Q: What does SCAN give for β-silicon nitride (space group P63/m, hexagonal) (starting from the P63 structure) (remark: doubtful: it includes the strain energy of another functional's geometry)?
A: The relative energy E_rel (reference: P63/m structure) is 0.08 meV/atom.